First-principles data

BiBeLi in P6₃mc, no. 186 was studied in HSE06, where its calculated smallest direct gap equals 1.272 eV.
Within PET-OMat-S (machine-learned potential), W₂B₃ in Imm2, no. 44 (remark: without LO-TO splitting) is found to have a top optical phonon of 802 cm⁻¹.
BaLuO6Br in P312 (at 6 GPa) was studied in vdW-DF2, where its volume equals 15.7 Å³ per atom.
Within HSEsol, Au₅Er in F4̄3m, no. 216 is found to have a calculated band gap of 0.00 eV.